Simulation summary

DFT-LDA run on MgCu3O4 in P-43m, #215, at 4 GPa finished: near-Fermi-level density of states (DOS, window half-width ≈ 0.2 eV) = 1.011 states/eV per atom, maximum local spin moment = 0.000 μ_B
SevenNet-0+D3(BJ) (machine-learned potential) run on Hf4N4SO in Cm, #8 (remark: without LO-TO splitting) finished: highest optical phonon frequency at Γ = 810 cm-1